DFT results

At the PET-MAD-S 1.6 (machine-learned potential) level, Ru (-2% uniaxial strain along [1-100]) shows a strain energy per atom of 6.978 meV atom⁻¹ and a σ (uniaxial, tension positive) of -8.406 GPa.
According to LDA, F8 Mg1 Nb1 O2 V1 [Cm, no. 8] (+3.6% uniaxial strain along [100]) has a strain energy per atom of 2.073 meV atom⁻¹ and a σ (uniaxial, tension positive) of 1.366 GPa.
According to PBEsol, Ac1 Br2 I1 [Cmcm, no. 63] (+2% uniaxial strain along [010]) has a strain energy per atom of 0.998 meV atom⁻¹ and a σ (uniaxial, tension positive) of 0.444 GPa.
At the PET-OMat-S (machine-learned potential) level, Co1 Ni1 Ru1 W1 [Pmmm, no. 47] (+1% biaxial strain in the (001) plane) shows a strain energy per atom of 3.326 meV atom⁻¹ and a mean in-plane stress (negative in compression) of 4.144 GPa.
At the PET-OMAD-S (machine-learned potential) level, zinc-blende ZnS [F-43m] (+1.5% shear strain between [110] and [001]) shows a strain energy per atom of 0.641 meV atom⁻¹ and a shear stress σ_s of 0.711 GPa.
At the SCAN+rVV10 level, S2 Se4 Zr3 [P-3m1, no. 164] (+2% biaxial strain in the (0001) plane, other dimensions held) shows a strain energy per atom of 8.788 meV atom⁻¹ and a mean in-plane stress (negative in compression) of 2.826 GPa.
According to r2SCAN, S1 Se2 Sr3 [P-3m1, no. 164] (-0.5% uniaxial strain along [1-100]) has a strain energy per atom of 0.161 meV atom⁻¹ and a σ (uniaxial, tension positive) of -0.347 GPa.
At the LDA level, Bi1 O2 Y2 [I4/mmm, no. 139] (+2.4% biaxial strain in the (100) plane) (remark: doubtful) shows a strain energy per atom of 7.247 meV atom⁻¹.
According to r2SCAN, tetragonal zircon BiVO4 (+4.5% uniaxial strain along [001]) has a strain energy per atom of 16.91 meV atom⁻¹ and a σ (uniaxial, tension positive) of 8.012 GPa.
At the SevenNet-l3i5 (machine-learned potential) level, VGaF6 [R-3] (+2.25% biaxial strain in the (0001) plane, other dimensions held) shows a strain energy per atom of 2.362 meV atom⁻¹ and a mean in-plane stress (negative in compression) of 1.251 GPa.
According to PET-OMAD-S (machine-learned potential), Ga1 Pt2 Sr1 Ti1 [I-4m2, no. 119] (-1.5% biaxial strain in the (001) plane, other dimensions held) has a strain energy per atom of 6.054 meV atom⁻¹ and a mean in-plane stress (negative in compression) of -3.397 GPa.
At the PBEsol level, Zn2SiO4 phase III (-1% biaxial strain in the (010) plane) shows a strain energy per atom of 0.895 meV atom⁻¹ and a mean in-plane stress (negative in compression) of -1.158 GPa.
According to PET-OMat-S (machine-learned potential), high-pressure clinoenstatite (MgSiO3) [C2/c] (-1.5% biaxial strain in the (001) plane) has a strain energy per atom of 2.910 meV atom⁻¹ and a mean in-plane stress (negative in compression) of -3.084 GPa.
According to PET-OMAD-S (machine-learned potential), CrB-type YGe (+1.6% biaxial strain in the (001) plane, other dimensions held) has a strain energy per atom of 6.515 meV atom⁻¹ and a mean in-plane stress (negative in compression) of 2.873 GPa.
At the EAM (force field) level, β-W (-2.4% biaxial strain in the (110) plane) shows a strain energy per atom of 15.40 meV atom⁻¹ and a mean in-plane stress (negative in compression) of -6.904 GPa.
According to optPBE-vdW, ordered Sn0.125Si0.875 [R3, no. 146] (+4.5% biaxial strain in the (0001) plane) has a strain energy per atom of 32.70 meV atom⁻¹ and a mean in-plane stress (negative in compression) of 4.959 GPa.
According to r2SCAN, Ba1 F1 Ge1 Sc1 [P4/nmm, no. 129] (-1% biaxial strain in the (110) plane) has a strain energy per atom of 1.352 meV atom⁻¹ and a mean in-plane stress (negative in compression) of -0.866 GPa.
At the PBEsol level, At3 Cs1 Rb2 [P-3m1, no. 164] (+1% biaxial strain in the (0001) plane) shows a strain energy per atom of 0.299 meV atom⁻¹ and a mean in-plane stress (negative in compression) of 0.093 GPa.
At the r2SCAN-L level, ordered In0.6Ga0.4P0.8As0.2 [Imm2, no. 44] (-1.5% biaxial strain in the (001) plane) shows a strain energy per atom of 3.852 meV atom⁻¹ and a mean in-plane stress (negative in compression) of -1.584 GPa.
According to HSE06, orthorhombic WSnO4 (+1.5% biaxial strain in the (100) plane) has a strain energy per atom of 3.394 meV atom⁻¹ and a mean in-plane stress (negative in compression) of 2.599 GPa.
At the r2SCAN level, AlCu [P6/mmm] (+2.4% uniaxial strain along [1-100], other dimensions held) (remark: doubtful) shows a strain energy per atom of 5.003 meV atom⁻¹.
At the PET-OMat-S (machine-learned potential) level, KLa2NbO6 [C2/m] (+1.5% biaxial strain in the (010) plane) shows a strain energy per atom of 3.844 meV atom⁻¹ and a mean in-plane stress (negative in compression) of 2.406 GPa.
According to OFR2, ordered ZnS0.5Se0.5 [P3m1, no. 156] (+0.5% biaxial strain in the (0001) plane) has a strain energy per atom of 0.132 meV atom⁻¹ and a mean in-plane stress (negative in compression) of 0.698 GPa.
At the r2SCAN level, C1 Mg1 N2 [P6_3/mmc, no. 194] (-1.2% uniaxial strain along [1-100]) shows a strain energy per atom of 0.845 meV atom⁻¹ and a σ (uniaxial, tension positive) of -1.736 GPa.